sinoite (Si2N2O), biaxially strained by +3% in the (100) plane | HSE06@PBE | computed band gap 6.2 eV
ordered CdS0.5Se0.5 in P-4m2, [100] axis strained uniaxially by -2% | GGA-PBEsol | computed band gap 0.6 eV
WMoTe4 in P-6m2, -1.5% biaxial strain in the (0001) plane | HSE06@PBE | computed band gap 1.1 eV
MgSn3O4 in Amm2 | rev-vdW-DF2 | computed band gap 1.0 eV
Hf2N in P42/mnm, biaxially strained by +0.75% in the (001) plane | GGA-PBE | computed band gap 0.0 eV
TaWS4, 2D slab, in-plane εxx = εyy = +3% | r²SCAN | computed band gap 0.0 eV
Mg2Cu in P6222, [1-100] axis strained uniaxially by -1% | GGA-PBEsol | computed band gap 0.0 eV [experiment: unstrained Mg2Cu (Fddd): band gap = 0 eV (metallic, no gap)]
ZnSc2S4, sheet, on the lattice of ZnIn2S4 | HSE03 | computed band gap 0.0 eV